crystal & space group & system & theory & remark & result \\
\hline
model 2 of an amorphous SiO2 film on amorphous InGaZnO4 & - & O atom (bonded to 1 Ga at 1.97 Å, 2 Zn at 1.99 to 2.04 Å and 1 In at 2.36 Å; 2.9 Å from the defect's centre; 3.3 Å into the amorphous InGaZnO4 from the interface) at Cu on Ga's site with added H (charge -1; 3.7 Å into the amorphous InGaZnO4 from the interface) in a stack & HSE06 ΔSCF & atoms' shifts narrowly missed their lab check; one small model of the interface; includes a wider rearrangement of the stack; a lower structure may be missing & O 1s XPS peak shift toward higher binding energy from the average position inside the amorphous InGaZnO4 before the defect is introduced -0.13 eV \\
interstitial Ag in p-OSG (SiCOH), CH3/Si = 2/3 & - & net charge +2, mean of per-cell minimum-energy sites & r2SCAN & this method missed its lab check; the glass is a bond-switching model & minimum interatomic distance to Ag 2.20 Å \\
chlorinated α-Al2O3 (0001) surface with 5.1 terminal Cl and 5.1 bridging OH groups per square nanometre & - & reaction O-H* + SiH(NMe2)3 → O-SiH(NMe2)2* + HNMe2 (first ligand exchange), lateral cell area of 1.37 nm² & r²SCAN+rVV10 & this method missed its lab check on barriers & E_a from an intermediate 2.93 eV; ΔE_TS with reactants at infinite separation as reference 0.91 eV; reverse barrier from an intermediate 2.39 eV \\
the reaction AlH2Br* → AlH2* + Br* on Al-terminated D023-ZrAl3(110) & - & - & RPBE//rev-vdW-DF2 & - & activation energy (E_a) relative to the adsorbed reactant state 0.28 eV; transition-state energy referenced to the vapor-phase reactant -1.44 eV \\
IrAl & Pm-3m & cadmium diffusing by the vacancy mechanism, substitutional on the Al site, paired with V_Al & optB86b-vdW on r²SCAN geometries & not checked against measurements & binding energy of the solute–vacancy pair (positive values mean binding) -0.09 eV \\
ordered Ga0.875Al0.125As & F-43m & interstitial manganese atom (Mn_i), ordered phase of the alloy & DD-RSH-CAM & a lower state may be missing; a further charge may be stable; this method missed its lab check & most positive stable charge state 2 e; lowest thermodynamically stable charge state 0.00 e \\
a-InGaO (In:Ga = 1:2) & - & O atom (bonded to 1 In and 2 Ga; 2.98 Å from the defect) at interstitial H (charge -1; as H on metal; nearest metals Ga at 1.7 Å, Ga at 1.9 Å, In at 3.3 Å, Ga at 3.4 Å and Ga at 3.4 Å) & r2SCAN & not checked against measurements; a learned potential made the glass; usually not the lowest form at this charge; without the cell's charged background, about 0.2 eV higher per unit of positive charge; with the core hole its sign may differ & initial-state oxygen 1s core-electron binding energy minus its mean value in the film without defects -0.56 eV; O 1s binding energy shift in the initial-state approximation, relative to the same atom without the defect -0.07 eV \\
hydroxylated monoclinic HfO2(001), with 7.6 bridging OH per nm² & - & F atom (bonded to Mo; F-Mo 1.84 Å; one of 2 alike) of intact adsorbed MoF6, coverage 0.95 per nm² & HSE06 ΔSCF on r²SCAN+rVV10 geometries & not checked against measurements; at best metastable, as a reacted form is lower; less sure, as electrons probably drifted into a level that the hole pulls down & F 1s binding energy shift relative to F bonded to Mo in gas-phase MoF6 -2.87 eV \\
indium monophosphide (InP) & - & pair made of a magnesium dopant on an indium site and a selenium dopant on a phosphorus site (MgIn–SeP), charge 0, atom: Mg with 3 P at 2.49 Å and 1 Se at 2.63 Å, part of the defect & PBEsol ΔSCF on r²SCAN geometries & such values missed their lab check, which had only other elements; one k-point can split like atoms by about 0.3 eV; the frozen core may make Mg's shifts 10 to 20% too large & Mg 2p BE shift referenced to the magnesium-on-indium defect with charge -1 0.55 eV \\
solid Ba(C17H29)2(thf) (C17H29 has SMILES CC(C)(C)c1cc(C(C)(C)C)[c-](C(C)(C)C)c1) & - & 4 formula units per primitive cell of the P21/c molecular crystal & rev-vdW-DF2 & - & mass density 1.225 g/cm^3; unique-axis lattice constant 23.223 Å \\
180° domain wall on (010) in ferroelectric orthorhombic Pca2_1 Hf0.5Zr0.5O2 with P substituted for Hf at the wall & - & tetragonal distortion in antiphase across a Pbca-like boundary, polar layers not offset, cation planes alternating along the c axis, net charge +1, defect at nonpolar parent coordinates (0, 0, 0), 53 Å² of boundary per defect & HSE06 on r²SCAN+rVV10 geometries & not checked against measurements; the defect partly reverses its neighbours; uncorrected for its images' field, which can attract the wall & E_b to the domain wall (positive if attractive) -0.039 eV; absolute difference in defect energy between the two domains 0.001 eV \\
bare MgO(100) & - & one impact of a neutral 35 eV Ar atom, incident along the normal, aimed at a point 0.1 Å from the highest Mg atom, on a line that passes 0.10 Å from Mg at the top and 0.09 Å from O 2.1 Å below the top, slab at 0 K, depths below the host's highest atom, negative above it & r²SCAN molecular dynamics & one trajectory, not a mean & projectile d_NN (t = 45.4 fs) 2.25 Å; projectile d_NN (t = 79 fs) 2.31 Å; projectile d_NN (t = 97.8 fs) 2.60 Å; projectile d_NN (t = 113.9 fs) 2.70 Å; projectile d_NN (t = 149 fs) 3.37 Å; projectile d_NN (t = 166.3 fs) 4.01 Å \\